Simulation summary

According to HSE06 (relaxed in HSE06), an O vacancy holding one H in amorphous In-Hf oxide (In:Hf = 5:1) (remark: a learned potential made the glass; not checked against measurements; in r2SCAN it would probably ionise first at some sites) has a SD over sites of the lowest one-hop barrier from H on a metal to a hydroxyl, charge state +1 of 0.34 eV.